DFT results

non-crystalline In–Ga–Zn oxide with [In]:[Ga]:[Zn] = 1:3:6, O vacancy with one H 2.3 Å away (charge 0; as H on metal; the missing O was bonded to 1 Ga and 2 Zn; the metals nearest to the vacant site are Ga at 1.7 Å, Zn at 1.8 Å, Zn at 2.2 Å, Zn at 2.6 Å and Ga at 3.2 Å); HSE06 hybrid DFT (remark: not checked against measurements; a learned potential made the glass); ΔE vs. the mean of the q+1 and q−1 charge states (state q never stable if ΔE > 0): 0.76 eV